DFT results

compound; space group; method; result
Ba7MnFe6F34; No. 12; r2SCAN+U; "second-order elastic constant C44 23.0 GPa; second-order elastic constant C55 21.3 GPa; second-order elastic constant C66 32.9 GPa; second-order elastic constant C15 2.2 GPa; second-order elastic constant C25 -0.3 GPa; second-order elastic constant C35 -1.4 GPa"
Ti6NSe2; No. 12; r2SCAN; second-order elastic constant C46 4.7 GPa
KLi2AcCl6; No. 146; r2SCAN+rVV10; "ab-plane hole mass 6.0 m0; hole mass parallel to the c-axis 1.2 m0"
Ag3GaAl2; Pmmn; r2SCAN; "bare Drude plasma energy 5.85 eV; lowest principal unscreened plasma frequency 5.34 eV; ħω of the lowest plasmon 10.82 eV; −ε1/ε2 at 633 nm 0.57; total solar absorptance of an opaque surface 26 %; T_lum (film thickness 10 nm) 14 %"